| compound | symmetry | experiment | method | bulk modulus B$_{0}$ [GPa] |
|---|---|---|---|---|
| RbHf$_{4}$N$_{5}$ | R$\bar{3}$m | - | r²SCAN | 178 |
| La$_{3}$GeTe$_{2}$ | C2/m | - | r2SCAN+rVV10 | 59 |
| Pb$_{2}$Bi$_{2}$O$_{4}$Se | I4/mmm | - | r2SCAN+rVV10 | 49 |
| CuHfRuNb7O21 | P1 | - | r²SCAN | 219 |
| Sc$_{4}$Zr$_{2}$Ti$_{3}$Al$_{19}$ | Pmmm | - | r²SCAN | 101 |
| Cs$_{2}$CaLa$_{2}$Ti$_{4}$O$_{13}$ | Cmc2$_{1}$ | - | r²SCAN | 68 |
| Ti$_{2}$V$_{3}$CrB$_{2}$C$_{4}$ | Amm2 | - | PBEsol | 289 |
| Zn$_{5}$InGaO$_{8}$ | P2/m | - | r²SCAN | 161 |
| Zn2Ti3O8 | Pc | - | r²SCAN | 179 |
| tetragonal PaPd5Hg2 | P4/mmm, tetragonal | - | r²SCAN | 137 |
| Ti$_{4}$Ir$_{7}$Ge$_{6}$ | Im$\bar{3}$m | - | r²SCAN | 220 |
| TiIr | P4/mmm | - | PBEsol | 249 |
| Ir2Pt2Cu | P-3m1 | - | LDA | 313 |
| Sc$_{2}$Th$_{5}$S$_{8}$ | Immm | - | r²SCAN | 102 |
| ScAlO$_{3}$ | C2/m | ScAlO3 (GdFeO3-type perovskite, Pnma): bulk modulus 218 GPa (isothermal, from high-pressure compression) | r²SCAN | 170 |
| Ca$_{2}$Fe$_{2}$N$_{3}$ | C2/m | - | r²SCAN | 114 |
| Mg$_{5}$In$_{2}$Ga$_{4}$O$_{8}$(PO$_{4}$)$_{4}$ | C2/m | - | r²SCAN | 137 |
| Ti$_{2}$Mo$_{2}$GeC$_{3}$ | P6$_{3}$/mmc | - | r²SCAN | 244 |
| Hf$_{2}$N$_{2}$Te | C2/c | - | r²SCAN | 92 |
| CsRh$_{4}$Ge$_{3}$ | P4/nmm | - | r2SCAN+rVV10 | 58 |
| Si$_{5}$As$_{6}$O$_{25}$ | P1 | - | r²SCAN | 75 |
| NH$_{4}$Tl$_{3}$Ge$_{4}$Cl$_{12}$ | P1 | - | r2SCAN+rVV10 | 15 |
| GaAs3O9 | Cc | - | r²SCAN | 56 |
| Sr2Pb6La4V5S22 | P-1 | - | r2SCAN+rVV10 | 64 |
| KSrCaNF2 | R3m | - | r²SCAN | 51 |
| Ta$_{2}$Au$_{6}$Al | C2/m | - | r²SCAN | 182 |
| Ba$_{2}$IrTaO$_{6}$ | Fm$\bar{3}$m | - | r²SCAN | 188 |
| ordered Mg$_{0.25}$Cd$_{0.5}$Zn$_{0.25}$Te | I$\bar{4}$ | - | r²SCAN | 42 |
| Lu3AlC3 | Pnma | - | r²SCAN | 133 |
| LaNi$_{6}$Ge$_{4}$ | P$\bar{6}$m2 | - | r²SCAN | 155 |
| 2H-WS$_{2}$ | P6$_{3}$/mmc | bulk modulus 61 GPa | r²SCAN | 44 |
| In$_{4}$TiSe$_{4}$S$_{4}$ | R3m | - | r2SCAN+rVV10 | 57 |